DFT results

Task: estimate the r2SCAN meta-GGA result for a (0001) slab of Mn5Si3-type Y5Si3 (remark: on (0001), C next to Y, H to Si and Y).
Answer: r2SCAN activation energy for dissociation of adsorbed CH4 0.91 eV, kinetic barrier to dissociative adsorption of CH4 gas with the r2SCAN meta-GGA 0.621 eV and r²SCAN transition state energy for dissociative chemisorption of CH4 0.62 eV

Task: estimate the r2SCAN meta-GGA result for a (110) slab of B2 TiCo (space group Pm-3m) (remark: on (110), C next to Ti, H to Co and Ti).
Answer: r2SCAN activation energy for dissociation of adsorbed CH4 0.69 eV, kinetic barrier to dissociative adsorption of CH4 gas with the r2SCAN meta-GGA 0.554 eV and r²SCAN transition state energy for dissociative chemisorption of CH4 0.55 eV

Q: What does r2SCAN meta-GGA give for a (001) slab of Ba3AlSb3 (space group Cmce) (remark: on (001), C next to Ba, H to Ba and Sb)?
A: The r2SCAN activation energy for dissociation of adsorbed CH4 is 1.68 eV, the kinetic barrier to dissociative adsorption of CH4 gas with the r2SCAN meta-GGA is 1.554 eV, the r2SCAN final-state (FS) energy of CH4 split into neighbouring adsorbates is 1.55 eV and the r²SCAN transition state energy for dissociative chemisorption of CH4 is 1.55 eV.

Q: What does r2SCAN meta-GGA give for a (10-11) slab of AgMo6S8 Chevrel phase (remark: on (10−11), C next to Mo, H to Mo and S)?
A: The r2SCAN activation energy for dissociation of adsorbed CH4 is 1.42 eV, the kinetic barrier to dissociative adsorption of CH4 gas with the r2SCAN meta-GGA is 1.167 eV and the r²SCAN transition state energy for dissociative chemisorption of CH4 is 1.17 eV.

Task: estimate the r2SCAN meta-GGA result for a (110) slab of BaMg8Zn4 (space group I4/mmm) (remark: on the BaZn2 side of (110), C next to Ba, H to Ba and Mg).
Answer: r2SCAN activation energy for dissociation of adsorbed CH4 1.72 eV, kinetic barrier to dissociative adsorption of CH4 gas with the r2SCAN meta-GGA 1.582 eV, r2SCAN final-state (FS) energy of CH4 split into neighbouring adsorbates 0.80 eV and r²SCAN transition state energy for dissociative chemisorption of CH4 1.58 eV

Task: estimate the r2SCAN meta-GGA result for the (11-20) surface of Ba4RuO6 (space group R-3c) (remark: on (11−20), C next to Ba, H to Ba and O).
Answer: r2SCAN activation energy for dissociation of adsorbed CH4 0.83 eV, kinetic barrier to dissociative adsorption of CH4 gas with the r2SCAN meta-GGA 0.667 eV and r²SCAN transition state energy for dissociative chemisorption of CH4 0.67 eV

Task: estimate the r2SCAN meta-GGA result for the (10-14) surface of Sc16O15 (space group R-3m) (remark: on the ScO side of (10−14), next to Sc).
Answer: r2SCAN activation energy for dissociation of adsorbed CH4 0.78 eV, kinetic barrier to dissociative adsorption of CH4 gas with the r2SCAN meta-GGA 0.618 eV, r2SCAN final-state (FS) energy of CH4 split into neighbouring adsorbates -1.03 eV and r²SCAN transition state energy for dissociative chemisorption of CH4 0.62 eV

Task: estimate the r2SCAN meta-GGA result for a (010) slab of Sc36Co13In5 (space group C2/m) (remark: on (010), next to Sc).
Answer: r2SCAN activation energy for dissociation of adsorbed CH4 0.57 eV, kinetic barrier to dissociative adsorption of CH4 gas with the r2SCAN meta-GGA 0.409 eV and r²SCAN transition state energy for dissociative chemisorption of CH4 0.41 eV

Q: What does r2SCAN meta-GGA give for a (112) slab of LaZn3Si (space group I4mm) (remark: on the Si side of (112), C next to La, H to La and Si)?
A: The r2SCAN activation energy for dissociation of adsorbed CH4 is 1.49 eV, the kinetic barrier to dissociative adsorption of CH4 gas with the r2SCAN meta-GGA is 1.263 eV and the r²SCAN transition state energy for dissociative chemisorption of CH4 is 1.26 eV.

Q: What does r2SCAN meta-GGA give for a (101) slab of GdMg (space group P4/mmm) (remark: on (101), next to Gd)?
A: The r2SCAN activation energy for dissociation of adsorbed CH4 is 0.90 eV, the kinetic barrier to dissociative adsorption of CH4 gas with the r2SCAN meta-GGA is 0.717 eV and the r²SCAN transition state energy for dissociative chemisorption of CH4 is 0.72 eV.

Q: What does r2SCAN meta-GGA give for a (110) slab of Heusler Cu2HfAl (space group Fm-3m) (remark: on (110), C next to Hf, H to Cu and Hf)?
A: The r2SCAN activation energy for dissociation of adsorbed CH4 is 0.82 eV, the kinetic barrier to dissociative adsorption of CH4 gas with the r2SCAN meta-GGA is 0.541 eV, the r2SCAN final-state (FS) energy of CH4 split into neighbouring adsorbates is -0.53 eV and the r²SCAN transition state energy for dissociative chemisorption of CH4 is 0.54 eV.

Q: What does r2SCAN meta-GGA give for a (11-21) slab of HfPtAl (space group P-62m) (remark: on the HfPt side of (11−21), C next to Hf, H to Hf and Pt)?
A: The r2SCAN activation energy for dissociation of adsorbed CH4 is 0.70 eV, the kinetic barrier to dissociative adsorption of CH4 gas with the r2SCAN meta-GGA is 0.443 eV and the r²SCAN transition state energy for dissociative chemisorption of CH4 is 0.44 eV.